Relaxed structures from a DFT study of interstitial O near the interface of amorphous Al2O3 on amorphous InGaZnO4

They can include metastable forms and reference structures, such as a clean host or a free molecule. Learned potentials proposed many of the starting structures, and made any amorphous part.

A periodic cell (Al104Ga40In40O317Zn40, charge -2), relaxed in HSE06:
541
Lattice="11 11 0 -11 11 0 0 0 25.6374" pbc="T T T"
O -3.426 9.47 0.176
O 7.574 9.452 0.179
O 0.263 9.908 0.201
O 0.276 20.889 0.196
Ga -2.699 3.746 0.285
Ga -2.715 14.735 0.293
In 2.565 3.931 0.473
In 2.566 14.932 0.464
O -5.328 7.177 0.633
O 5.673 7.186 0.599
Zn -4.099 11.243 0.565
Zn 6.933 11.221 0.645
Zn -7.425 11.535 0.681
Zn 3.545 11.542 0.662
In -1.606 9.06 1.014
Ga -5.332 16.3 1.039
O -2.048 16.317 1.043
Ga 5.665 16.283 1.039
In -1.595 20.054 1.005
O -2.024 5.321 1.052
In -7.449 7.491 1.109
In 3.559 7.506 1.051
O 1.376 7.704 1.085
O -5.164 14.243 1.124
O 5.818 14.203 1.142
In -0.07 17.116 1.131
O 1.369 18.695 1.111
O 3.815 5.389 1.241
In -0.05 6.12 1.164
O 3.819 16.369 1.258
O -1.93 2.671 1.585
Zn -0.022 2.863 1.606
O -7.66 9.831 1.646
O 3.321 9.813 1.575
O -7.994 13.191 1.635
O 3.058 13.206 1.629
O -1.921 13.683 1.613
Zn -0.016 13.903 1.614
O 0.376 0.932 1.683
O 0.413 11.973 1.695
Zn -9.535 9.63 1.806
Zn 1.446 9.624 1.802
O 0.919 4.441 2.185
O -5.228 11.347 2.171
O 0.913 15.496 2.178
O 5.806 11.279 2.295
O 8.776 10.541 2.406
O -2.147 10.569 2.42
O -1.369 7.526 2.486
Ga -5.236 13.134 2.528
Ga 5.794 13.1 2.547
O -1.343 18.508 2.476
O -4.641 5.503 2.82
O -4.647 16.582 2.813
Zn -2.566 5.769 2.921
Zn -2.6 16.782 2.905
Ga -0.6 11.301 3.043
Ga 10.341 11.255 3.025
O -6.818 7.645 3.115
O 4.24 7.685 3.057
Ga 2.826 13.016 3.427
Ga -8.168 13.075 3.444
Zn -2.142 2.836 3.511
O 0.4 9.72 3.467
In -6.623 9.876 3.476
In 4.199 9.855 3.48
Zn -2.142 13.848 3.544
O 0.397 20.701 3.455
O 1.044 6.729 3.634
O -4.71 9.116 3.663
O 1.09 17.723 3.743
O -3.849 13.031 3.76
O 7.152 13.04 3.79
O -6.422 13.72 3.813
Ga -0.276 7.967 3.911
In -3.666 10.843 3.918
O 4.588 13.641 3.872
Ga -0.272 18.946 3.914
Ga 1.327 4.879 3.97
Zn 4.978 15.631 3.976
Zn -6.043 15.672 3.976
Ga 1.362 15.877 3.979
In 7.321 10.879 4.061
O 2.861 11.351 4.141
O -1.676 4.549 4.197
In -4.996 7.211 4.218
O -8.108 11.387 4.222
O -1.714 15.567 4.233
Zn 2.85 7.101 4.279
In 5.971 7.304 4.271
O 1.585 14 4.304
O -0.889 1.442 4.378
O 1.637 3.011 4.444
O 5.971 9.362 4.365
Zn 2.862 18.154 4.396
O -0.906 12.416 4.458
O 3.181 5.185 4.565
O 3.219 16.169 4.598
O -3.132 17.925 4.962
O -3.154 6.793 5.05
O 2.908 8.835 5.113
Zn -9.496 10.162 5.062
Zn 1.545 10.2 5.071
O -7.969 8.942 5.197
O -5.369 11.335 5.167
O 8.68 10.065 5.42
Ga -5.014 13.364 5.425
O -4.804 15.264 5.432
Ga 5.733 13.405 5.489
O 6.203 15.195 5.497
O -0.496 8.168 5.685
O -2.658 10.144 5.664
Zn 0.247 13.926 5.73
O -0.413 19.088 5.695
Zn 0.022 3.115 5.766
O 0.822 5.015 5.824
O 6.51 11.825 5.888
O 0.903 15.93 5.916
In -2.789 16.031 5.922
In -2.704 4.867 5.971
Zn -7.177 11.563 5.987
O -5.974 6.877 6.103
O 5.013 6.869 6.118
In 9.663 11.618 6.339
In 2.738 3.942 6.367
In -1.387 11.63 6.433
O -3.554 12.756 6.404
O -6.73 13.348 6.515
In 2.832 15.114 6.453
In -2.371 19.242 6.513
In -2.438 8.159 6.553
O -10.434 10.704 6.637
O 4.203 13.402 6.613
O -1.698 2.751 6.655
Zn 0.254 6.622 6.704
O 0.68 10.748 6.708
Zn 0.266 17.565 6.735
In 3.814 8.317 6.924
In -7.14 8.289 7.022
Zn 2.835 11.991 7.113
O -1.073 13.644 7.103
In -4.362 10.878 7.2
O 1.617 13.541 7.22
O 1.25 2.764 7.269
O -6.543 10.348 7.346
O 4.126 10.423 7.274
Zn -5.42 16.373 7.341
Zn -5.327 5.492 7.395
O -1.601 6.297 7.359
O -1.624 17.338 7.355
O 1.69 7.766 7.608
O 1.693 18.763 7.612
In 6.398 10.841 7.659
O -3.628 4.511 7.838
O 7.078 8.846 7.794
O -3.967 8.853 7.813
O -3.612 15.508 7.755
Ga 0.783 20.399 7.904
O 3.972 4.431 7.97
Ga 0.776 9.386 7.958
O 8.479 11.487 8.093
O 4.048 15.568 8.062
O -2.461 11.366 8.234
In -2.995 13.547 8.333
Ga -6.578 13.642 8.511
In 8.102 13.608 8.459
Ga 4.465 13.758 8.579
O -0.846 9.04 8.746
O -4.937 12.771 8.682
O 6.117 12.899 8.652
O -0.883 20.114 8.702
In 0.228 13.985 8.826
In 0.344 3.172 9.027
Zn -2.466 5.581 9.013
O 4.18 8.361 9.012
Zn -2.459 16.504 8.99
O -6.857 8.408 9.07
O 5.877 6.151 9.244
Ga 3.896 10.256 9.171
Ga -7.036 10.372 9.174
O 3.392 12.193 9.155
O -5.103 6.244 9.293
O -9.022 9.866 9.28
O -7.579 12.211 9.261
O 1.987 9.819 9.354
O -1.56 3.823 9.586
Zn 2.256 7.637 9.589
In 6.293 8.15 9.612
O -1.661 14.739 9.588
O -0.053 1.233 9.672
In -4.748 8.272 9.672
O -0.006 12.136 9.735
Zn 2.239 18.774 9.652
O 5.723 10.384 9.752
In 9.412 10.935 9.92
O 1.672 14.912 9.981
O 1.841 3.958 10.119
O -5.396 10.328 10.133
In -1.606 10.911 10.053
Zn -9.302 11.617 10.062
Ga -0.974 7.896 10.228
Zn 1.714 11.533 10.207
O -2.68 18.051 10.224
Ga -1.038 18.933 10.164
O -2.64 7.063 10.274
Ga 4.672 16.346 10.317
Ga 4.728 5.3 10.369
O -6.379 14.46 10.361
O 4.531 14.474 10.377
O 0.486 17.994 10.425
O 0.548 6.934 10.46
Zn 6.174 12.225 10.547
Zn -4.851 12.251 10.564
O 8.114 12.488 10.573
O -2.918 12.401 10.708
O 3.253 6.459 10.782
O 3.181 17.459 10.759
Ga -7.967 13.973 11.235
Ga 2.871 14.051 11.168
O -1.281 20.404 11.326
O -1.207 9.36 11.395
In -1.823 13.841 11.648
In 1.235 16.378 11.568
In -1.813 2.845 11.704
In 1.356 5.367 11.664
O -8.823 12.437 11.736
O 2.235 12.451 11.78
O -7.648 9.312 11.88
O 3.382 9.373 11.887
O -5.591 5.899 12.014
O 5.485 5.958 12.032
Zn -3.5 6.277 11.964
Ga -6.795 7.499 12.023
Ga 4.252 7.537 12.002
O -5.109 8.411 12.037
O 5.899 8.519 11.962
Zn -3.434 17.252 11.972
O -0.071 14.735 12.137
O -0.079 3.789 12.156
Zn -5.963 10.328 12.213
O 5.303 12.214 12.239
O -5.783 12.268 12.267
O -2.89 4.513 12.403
Zn 4.995 10.342 12.436
O -2.855 15.503 12.427
O 2.828 15.28 12.503
O 2.942 4.229 12.56
O -0.84 1.189 12.853
O -0.829 12.168 12.87
Ga 0.993 1.306 13.107
Ga 0.991 12.311 13.12
Ga -1.201 19.927 13.104
Ga -1.205 8.896 13.173
O -2.693 18.741 13.218
O -2.7 7.726 13.274
Ga -8.712 9.124 13.366
Ga 2.287 9.11 13.365
Zn 4.348 15.893 13.432
Zn 4.428 4.918 13.455
O 3.291 7.348 13.536
O 0.566 8.252 13.483
O 0.547 19.274 13.453
O 3.247 18.324 13.556
O 0.701 5.572 13.728
Ga -5.054 13.029 13.719
Ga 5.953 13.043 13.705
O 0.606 16.592 13.657
Ga -4.317 8.446 13.793
Ga 6.7 8.437 13.76
O 7.8 13.203 13.837
Al 0.004 3.997 13.907
O 1.549 10.765 13.948
O -3.208 13.185 13.872
Al -0.005 14.987 13.881
O -9.477 10.767 13.958
O 5.87 14.84 14.031
Al -3.241 4.066 14.071
O -4.721 10.2 14.075
O 6.265 10.186 14.087
O -5.096 14.841 14.068
Al -3.218 15.042 14.088
O 1.024 2.643 14.354
O 1.032 13.652 14.359
O 9.488 9.929 14.591
Al 0.681 6.964 14.711
O -1.489 9.911 14.654
Al 0.669 17.961 14.662
O -1.512 3.901 14.849
In -1.693 12.037 14.812
In 9.315 12.055 14.807
O -1.498 14.874 14.858
O -3.536 5.566 15.065
O -7.912 9.218 15.142
O 3.126 9.23 15.128
O -3.509 16.569 15.061
O 5.763 7.609 15.224
Al 3.68 7.509 15.345
O -5.257 7.601 15.252
O 4.159 5.7 15.379
Al -7.356 7.498 15.35
O -5.673 12.445 15.409
O 5.326 12.444 15.383
O 4.136 16.69 15.375
O -0.782 18.224 15.613
O -0.774 7.218 15.65
Al -9.059 10.439 15.692
Al 1.963 10.437 15.682
Al -4.803 10.921 15.672
Al 6.202 10.931 15.681
Al -5.169 5.682 15.849
O 2.014 6.776 15.802
Al -5.142 16.666 15.843
O 1.977 17.751 15.782
O 3.084 3.405 15.88
O 3.083 14.401 15.875
Al -1.161 19.96 16.041
Al 1.398 2.545 16.119
Al 2.51 5.057 16.138
Al -2.346 6.474 16.056
Al -1.155 8.956 16.124
Al 1.403 13.539 16.122
Al 2.498 16.051 16.146
Al -2.339 17.477 16.07
O -3.166 11.283 16.248
O 7.84 11.3 16.237
O -8.772 12.011 16.327
O 2.244 12.007 16.321
O -0.472 1.89 16.416
O 0.716 4.273 16.417
O -2.802 8.215 16.394
O 8.209 8.234 16.377
O 0.495 9.648 16.394
O -0.454 12.877 16.439
Al 4.607 13.749 16.429
Al -6.391 13.751 16.436
O 0.72 15.267 16.424
O 0.452 20.669 16.403
Al -1.155 3.582 16.681
Al -1.138 14.576 16.68
O -5.462 9.75 16.805
O 5.551 9.753 16.801
O -5.241 15.089 16.808
O 5.752 15.086 16.792
Al -4.49 8.205 16.94
Al 6.525 8.212 16.931
O -2.078 5.136 17.214
O -2.91 13.79 17.231
O 8.078 13.799 17.232
O -2.066 16.13 17.216
O -7.034 7.676 17.307
O 3.992 7.681 17.307
O -4.363 6.376 17.389
O -4.337 17.39 17.369
Al -3.713 4.309 17.628
Al -3.697 15.294 17.631
O -8.281 10.168 17.704
O 2.742 10.168 17.706
Al -6.81 9.323 17.847
Al -3.094 12.143 17.78
Al 7.914 12.15 17.782
O 2.609 5.227 17.905
Al 4.212 9.325 17.852
O -6.71 12.921 17.945
O 4.306 12.913 17.938
O 2.611 16.224 17.91
O 1.529 2.539 18.123
Al 1.001 9.575 18.1
O 1.543 13.534 18.12
Al 0.973 20.577 18.113
Al 2.643 12.049 18.161
Al -8.372 12.051 18.163
Al 2.76 6.898 18.341
Al 2.751 17.892 18.356
O -0.718 3.484 18.532
Al 1.12 4.328 18.481
O -0.822 9.074 18.531
O -0.708 14.482 18.532
Al 1.125 15.321 18.488
O 1.383 7.944 18.58
O 1.381 18.945 18.58
O -0.805 20.081 18.599
Al -0.105 1.797 18.726
O -4.267 8.488 18.722
O 6.747 8.494 18.714
O -4.509 11.533 18.655
O 6.5 11.531 18.655
Al -0.105 12.786 18.692
O 0.091 5.751 18.839
O -1.668 11.8 18.756
O 9.336 11.81 18.765
O -10.143 11.191 18.874
O 0.858 11.18 18.858
O 0.103 16.751 18.852
Al -3.793 17.778 19.142
Al -1.547 5.038 19.214
Al -3.803 6.776 19.151
Al -1.537 16.037 19.212
O -3.544 4.728 19.34
Al -0.313 7.422 19.263
O -3.537 15.729 19.334
O -2.061 17.821 19.347
Al -0.307 18.425 19.28
O -2.069 6.824 19.351
Al -5.884 12.498 19.475
Al 5.123 12.493 19.478
O -6.449 9.349 19.634
O 4.565 9.348 19.633
Al -1.514 10.285 19.643
Al 9.494 10.301 19.668
Al -4.62 9.964 19.788
Al 6.392 9.961 19.793
O -7.661 11.871 19.898
O 3.352 11.866 19.895
O 3.469 6.772 19.958
O 3.468 17.765 19.97
O 1.828 4.278 20.3
O 5.952 6.385 20.341
O 1.838 15.268 20.301
O -5.047 6.385 20.364
O -5.018 13.799 20.439
O 0.434 1.895 20.506
O -3.002 10.159 20.496
O 8.001 10.173 20.51
O 0.434 12.888 20.484
O 5.985 13.793 20.452
Al 4.859 7.763 20.744
Al 0.964 11.178 20.733
Al -6.149 7.763 20.755
O 2.057 9.743 20.839
Al -10.028 11.181 20.752
Al -4.852 15.618 20.766
Al 6.149 15.616 20.78
O -1.227 4.699 20.942
O -8.941 9.738 20.851
Al -7.255 10.451 20.944
O 5.583 11.343 20.885
O -5.424 11.351 20.882
O -1.223 15.698 20.939
Al 2.933 5.472 21.011
O 0.109 7.455 20.987
Al 3.75 10.441 20.95
Al 2.939 16.461 21.023
O 0.116 18.448 21.003
O -0.564 10.343 21.083
O -0.563 21.364 21.109
Al 1.303 3.037 21.441
Al 1.302 14.023 21.431
O -4.8 8.787 21.459
O 6.217 8.775 21.451
O 4.357 4.565 21.596
O 4.365 15.556 21.61
Al 0.067 5.769 21.8
Al 1.662 8.159 21.753
Al -4.406 12.667 21.801
Al 6.601 12.655 21.806
Al 0.075 16.757 21.799
Al 1.669 19.149 21.767
O -7.38 8.26 22.018
O 3.625 8.287 21.993
O 1.842 6.289 22.139
Al -3.408 9.62 22.125
Al 7.599 9.616 22.132
O 1.844 17.271 22.15
O -2.742 13.342 22.225
O 8.259 13.339 22.235
O -3.82 4.845 22.298
O -3.817 15.854 22.276
Al -2.135 4.197 22.381
Al -2.136 15.199 22.373
O 0.997 11.424 22.544
O 2.679 13.447 22.466
O -8.321 13.451 22.471
O 0.464 4.001 22.63
O -9.991 11.421 22.564
O 0.46 14.982 22.621
O -7.141 10.936 22.737
O 3.862 10.94 22.747
Al -0.4 10.218 22.869
Al -6.872 14.37 22.881
Al 4.134 14.351 22.887
Al -0.389 21.214 22.886
O -1.951 9.066 22.983
O 9.059 9.061 22.987
O -4.01 11.106 22.995
O 7 11.101 23.003
O -1.217 5.934 23.073
O -5.392 13.425 23.093
O 5.601 13.381 23.11
O -1.208 16.92 23.076
O 0.752 8.827 23.255
Al -8.527 11.859 23.306
Al 2.462 11.855 23.29
O 0.763 19.817 23.268
O 5.03 6.459 23.545
O -5.972 6.441 23.582
Al -6.859 7.904 23.643
Al 4.143 7.921 23.615
Al -4.427 5.752 23.701
Al -1.729 7.45 23.75
Al -5.658 10.822 23.697
Al 5.351 10.838 23.712
Al -4.43 16.756 23.677
Al -1.719 18.442 23.739
Al -2.298 12.728 23.84
Al 8.696 12.712 23.849
O -1.687 3.534 24.176
O -3.427 7.153 24.187
O -5.643 9.126 24.237
O 5.361 9.132 24.218
O -1.016 11.529 24.161
O 9.985 11.518 24.172
O -1.689 14.535 24.172
O -3.421 18.152 24.161
Al 0.095 3.927 24.313
Al 0.091 14.931 24.303
O -6.963 14.477 24.647
O 2.827 8.051 24.745
O 4.047 14.459 24.652
O 2.838 19.041 24.786
Al 1.033 8.381 24.989
O -8.837 11.535 24.966
O 2.145 11.549 24.95
Al 5.704 13.629 25
Al -5.296 13.667 24.976
Al 1.046 19.369 25.002
O -4.315 4.601 25.085
O -3.5 12.967 25.145
O -4.322 15.606 25.055
O 0.982 5.123 25.221
O -0.742 7.654 25.209
Al -4.457 8.21 25.191
Al 6.549 8.209 25.157
O -5.827 11.832 25.152
O 5.191 11.802 25.203
O 7.497 12.951 25.153
O 0.989 16.127 25.202
O -0.739 18.641 25.205
O 0.575 2.56 25.307
O 0.566 13.574 25.315
Al 0.445 0.728 25.47
Al 0.436 11.743 25.473
